Simulation summary

Calculations on BaPt2Cu3 (P6/mmm) with r2SCAN meta-GGA yield a G of 42.3 GPa, an elastic modulus of 113 GPa, a transverse contraction ratio of 0.33, a theoretical density of 11.1 g cm⁻³, an incompressibility K of 108 GPa and a universal anisotropy index A^U of 0.47.
Calculations on LaAgBiSb (P4/nmm) with r2SCAN+rVV10 yield a G of 34.9 GPa, an elastic modulus of 88.9 GPa, a transverse contraction ratio of 0.27, a theoretical density of 8.77 g cm⁻³, an incompressibility K of 63.8 GPa and a universal anisotropy index A^U of 0.36.
Calculations on Ta3W (Cmmm) with r2SCAN meta-GGA yield a G of 66.0 GPa, an elastic modulus of 180 GPa, a transverse contraction ratio of 0.37, a theoretical density of 17.3 g cm⁻³, an incompressibility K of 224 GPa and a universal anisotropy index A^U of 0.03.
With r2SCAN+U, we obtain for Cu2ScCrO4 (P-3m1) a G of 55.7 GPa, an elastic modulus of 150 GPa, a transverse contraction ratio of 0.35, a theoretical density of 5.05 g cm⁻³, an incompressibility K of 153 GPa and a universal anisotropy index A^U of 2.8.
With r2SCAN meta-GGA, we obtain for La5Mg3 (P4/mmm) a G of 19.5 GPa, an elastic modulus of 48.0 GPa, a transverse contraction ratio of 0.23, a theoretical density of 4.77 g cm⁻³, an incompressibility K of 30.0 GPa and a universal anisotropy index A^U of 2.4.
With r2SCAN meta-GGA, we obtain for LaYPt4Sn2 (P-6m2) a G of 45.2 GPa, an elastic modulus of 121 GPa, a transverse contraction ratio of 0.34, a theoretical density of 12.2 g cm⁻³, an incompressibility K of 121 GPa and a universal anisotropy index A^U of 0.12.
Calculations on BaSrO2 (P4/mmm) with r2SCAN meta-GGA yield a G of 45.6 GPa, an elastic modulus of 116 GPa, a transverse contraction ratio of 0.27, a theoretical density of 5.51 g cm⁻³, an incompressibility K of 82.9 GPa and a universal anisotropy index A^U of 0.04.
Calculations on CaNi2O4 (C2/c) with r2SCAN+U yield a G of 35.8 GPa, an elastic modulus of 97.4 GPa, a transverse contraction ratio of 0.36, a theoretical density of 4.74 g cm⁻³, an incompressibility K of 84.1 GPa and a universal anisotropy index A^U of 5.7.
Calculations on fluorite-type PtIn2 with r2SCAN meta-GGA yield a G of 31.4 GPa, an elastic modulus of 85.8 GPa, a transverse contraction ratio of 0.37, a theoretical density of 10.7 g cm⁻³, an incompressibility K of 108 GPa and a universal anisotropy index A^U of 0.02. Experimentally, it has a density of 10.94 g/cm³ (damiaoite).
With r2SCAN meta-GGA, we obtain for HfPd5In4 (P4/mmm) a G of 38.3 GPa, an elastic modulus of 105 GPa, a transverse contraction ratio of 0.37, a theoretical density of 11 g cm⁻³, an incompressibility K of 132 GPa and a universal anisotropy index A^U of 0.93.
Calculations on Pr6N3S4Br (Pnma) with r2SCAN meta-GGA yield a G of 38.8 GPa, an elastic modulus of 99.4 GPa, a transverse contraction ratio of 0.28, a theoretical density of 5.59 g cm⁻³, an incompressibility K of 75.6 GPa and a universal anisotropy index A^U of 0.17.
With r2SCAN meta-GGA, we obtain for Ti2TaIn (P4/mmm) a G of 60.4 GPa, an elastic modulus of 155 GPa, a transverse contraction ratio of 0.28, a theoretical density of 8.84 g cm⁻³, an incompressibility K of 118 GPa and a universal anisotropy index A^U of 1.1.